Simulation summary

With r2SCAN+U+rVV10, we obtain for Cl12 Ni1 Rb4 Sb1 (space group Cmmm) an electron effective mass m_e* along the a direction of 4.2 m_0, a conduction-band effective mass along b of 5.5 m_0 and an effective mass of electrons along the crystallographic c axis of 8.4 m_0.

With r2SCAN+U, we obtain for Ba1 Co1 Li2 O4 (space group I-42m) an electron effective mass in the ab plane of 4.5 m_0 and an effective mass of electrons along the crystallographic c axis of 3.5 m_0.

Calculations on SiSe2 (space group I-42d) with r2SCAN+rVV10 yield an electron effective mass in the ab plane of 0.73 m_0 and an effective mass of electrons along the crystallographic c axis of 0.44 m_0.

Calculations on Cu2 Fe1 Ir1 O4 (space group P-3m1) with r2SCAN+U yield an electron effective mass in the ab plane of 13 m_0.